Within PBEsol with spin–orbit coupling + Landauer transport, the Σ13 (320)[001] symmetric tilt grain boundary in CsCl-type IrAl (remark: the same calculation in r2SCAN missed its lab check on pure metals' clean boundaries; may not be converged) is found to have a specific resistance (resistance × area) of 7.48 fΩ m², an average probability of electron reflection of 69.7 % and a Landauer–Büttiker conductance per unit area of 0.09322 ×10¹⁵ S/m².